r2SCAN meta-GGA run on an extra Sn atom in amorphous Al2O3, charge +2, mean over cells' lowest sites (remark: a learned potential made the glass) finished: Bader charge of Sn = 1.43 e, total spin magnetic moment = 0 μ_B
r2SCAN meta-GGA run on α-SnO, hydrogen at an interstitial site adjacent to a tin-site vacancy, charge -1 finished: mean Bader charge per atom for 2 Sn atoms lying 3.6 Å from the defect center = 1.32 e, mean Bader charge per atom for 2 Sn atoms lying 3.8 Å from the defect center = 1.31 e, mean Bader charge per atom for 2 O atoms lying 3.8 Å from the defect center = -1.31 e, mean Bader charge per atom for 2 Sn atoms lying 4.2 Å from the defect center = 1.31 e, Q_O (Bader, single atom at r = 4.8 Å from the defect centre) = -1.32 e
r2SCAN meta-GGA run on an extra Sn atom in hydrogenated amorphous silicon carbonitride (SiCN:H) with 39% H, charge 0, mean over cells' lowest sites (remark: the glass is a bond-switching model) finished: Bader charge of Sn = 0.79 e, total spin magnetic moment = 0 μ_B
r2SCAN meta-GGA run on single interstitial Sn atom in a-Ta36Si14N50, relaxed from the largest voids, mean over sites (remark: a learned potential made the glass) finished: net atomic charge of Sn at its resting site from Bader analysis = 0.56 e, Bader atomic volume of Sn in the relaxed resting position = 19.3 Å³, magnetic moment of Sn at rest = 0.0 μ_B, nearest-neighbour distance from Sn at its equilibrium position = 2.30 Å
r2SCAN+rVV10 run on single Sn atom on free-standing ML 1H-WSe2 with one empty Se column, where it lands finished: Bader charge of Sn = 0.43 e, Hirshfeld magnetic moment of Sn = 0.00 μ_B, total spin magnetic moment = 0 μ_B, shortest Sn-W distance = 2.93 Å
r2SCAN+rVV10 run on one Sn atom on a free-standing trigonal-prismatic (1H) MoSe2 monolayer with two adjacent Se top-bottom pairs missing, where it lands finished: Bader charge of Sn = 0.44 e, Hirshfeld magnetic moment of Sn = 0.00 μ_B, total spin magnetic moment = 0 μ_B, shortest Sn-Mo distance = 2.83 Å
r2SCAN on r2SCAN+rVV10 geometries run on gaseous (tert-butyl)tris(dimethylamido)tin (Sn(tBu)(NMe2)3), Sn atom (bonded to 3 N and C), isolated molecule finished: Bader effective charge of tin in the ground state = 1.92 e, Bader charge on core-ionised Sn, counting the hole's positive charge = 2.08 e
r2SCAN meta-GGA run on Re (P6_3/mmc, #194), Sn on Re's site at the I2 stacking fault on (0001) finished: Q_Bader(Sn), site nearest the fault plane = 0.38 e, nearest-neighbour distance of Sn at the site closest to the fault plane = 2.849 Å, net atomic charge of Sn from Bader analysis, far from the fault = 0.31 e, shortest bond length of Sn in the bulk-like region away from the fault = 2.813 Å, defect relaxation volume away from the fault, in the bulk-like region = 4.6 Å³
r2SCAN meta-GGA run on rutile SnO2, hydrogen at an interstitial site adjacent to nitrogen on the oxygen site, charge 0 finished: mean Bader charge per atom for 3 Sn atoms lying 2.2 Å from the defect center = 2.52 e, mean Bader charge per atom for 2 O atoms lying 2.5 Å from the defect center = -1.29 e, mean Bader charge per atom for 3 O atoms lying 2.7 Å from the defect center = -1.29 e, Q_O (Bader, single atom at r = 2.8 Å from the defect centre) = -1.29 e, Q_Sn (Bader, single atom at r = 3.1 Å from the defect centre) = 2.56 e, mean Bader charge per atom for 2 O atoms lying 3.3 Å from the defect center = -1.29 e
r2SCAN meta-GGA run on bixbyite In2O3, fluorine at an interstitial site adjacent to tin on the indium site, charge 0, on the In site with 6 O at 2.18 Å, atom: Sn with 6 O at 2.01 to 2.11 Å, part of the defect finished: ground-state partial charge on tin from Bader analysis = 2.49 e
r2SCAN meta-GGA run on GaN, tin on the gallium site adjacent to fluorine on the nitrogen site, charge +1, atom: Sn with 3 N at 2.12 Å and 1 F at 2.75 Å, part of the defect finished: ground-state partial charge on tin from Bader analysis = 1.18 e
r2SCAN meta-GGA run on single interstitial Sn atom in a-TiSi, relaxed from the largest voids, mean over sites (remark: a learned potential made the glass) finished: net atomic charge of Sn at its resting site from Bader analysis = -0.60 e, Bader atomic volume of Sn in the relaxed resting position = 22.9 Å³, magnetic moment of Sn at rest = 0.0 μ_B, nearest-neighbour distance from Sn at its equilibrium position = 2.64 Å
r2SCAN (VASP) run on GaSb (F-43m), Sn on Sb's site at the antiphase boundary on (110), charge -1 finished: Q_Bader(Sn), site nearest the fault plane = 0.1 e, closest tin–gallium contact at the position nearest the plane of the fault = 2.610 Å, off-center displacement of Sn at the site closest to the fault plane = 0.02 Å, net atomic charge of Sn from Bader analysis, far from the fault = 0.0 e, d_min(Sn–Ga) far from the fault = 2.599 Å, off-center displacement of Sn far from the fault = 0.00 Å
r2SCAN meta-GGA run on NiSi (Pnma), Sn on Si's site finished: Bader charge on Sn = 0.60 e, magnetic moment on the Sn atom = 0.0 μ_B, relaxation volume = 9.8 Å³, minimum Sn-Ni distance = 2.44 Å, minimum Sn-Si distance = 2.77 Å
r2SCAN on r2SCAN+rVV10 geometries run on bare TiN(100), Sn atom (in C6H18N3Sn; bonded to 3 N, and to Ti of the surface) of reacted Sn(NMe2)4 (split into C6H18N3Sn (on Ti) and C2H6N (on Ti)), coverage 0.86 per nm² (remark: other products may be lower) finished: Bader effective charge of tin in the ground state = 1.18 e, Bader charge on core-ionised Sn, counting the hole's positive charge = 1.36 e, Bader electrons gained by the adsorbate upon core-hole creation (overestimates the charge transfer) = 0.67
r2SCAN+rVV10 run on one Sn atom on free-standing pristine monolayer 1T-ZrS2, where it lands finished: Bader charge of Sn = 1.11 e, shortest Sn-S distance = 2.60 Å, shortest Sn-Zr distance = 3.42 Å